| formula | case | theory | remark | harmonic wavenumber [cm-1] |
|---|---|---|---|---|
| silicon (001) (clean, 2x1 reconstruction) | band of the Si-H stretch of SiH bonded to three Si (one mode per cell) at the reacting site after the step SiH3Cl(g) → SiH2Cl* + H* (at the two atoms of one dimer (bare Si and bare Si)), 2.4 nm² supercell | rev-vdW-DF2 | the product may have lower forms | 2078 |
| α-cristobalite SiO2(101) with a single-silanol density of 4.9 nm⁻² | band of the bend of OH bonded to Hf (mixed with the torsion of OH bonded to Si; one mode per cell) at the reacting site after the step O-HfCl3* + H2O → O-HfCl2(OH)* + HCl (earlier: HfCl4 binds at O-H and loses Cl as HCl), 1.6 nm² supercell | PBEsol | such values missed their lab check in r2SCAN+rVV10; the product may have lower forms | 633 |